Calculations on tetragonal WRuCu in I4mm, No. 107 (at the lattice parameters of NbRuCu) with GGA-PBEsol yield a DOS near E_F (about ±0.2 eV) of 1.107 states/eV per atom, a Fermi velocity averaged over the Fermi surface of 1.974 10⁵ m/s, a spin polarization near the Fermi level of 1.81 %, a C11 of 155.2 GPa, a C12 of 255.2 GPa and a C13 of 162.0 GPa. Calculations on cubic CoPt7 in Fm-3m, No. 225 (-1% (001) biaxial strain) with r²SCAN yield a spin polarization near the Fermi level of -15.24 %, a highest spin magnetic moment among all atomic sites of 2.358 μB, an atomic orbital magnetic moment (most magnetic element) of 0.041 μB, an elastic strain energy of 3.010 meV/atom and a mean in-plane normal stress in the tension-positive convention of -3.317 GPa. Calculations on orthorhombic NbNi2Al8 in Immm, No. 71 with r²SCAN (remark: doubtful: the average over energy may be far from the value at the Fermi level itself, and can even change the other way) yield a DOS near E_F (about ±0.4 eV) of 0.293 states/eV per atom. With r2SCAN+D3(BJ), we obtain for monoclinic C5H6O2 in P2_1/c, No. 14 (P = 1.5 GPa) (remark: doubtful: two programs disagree under rVV10) a relative volume variation of -8.722 %.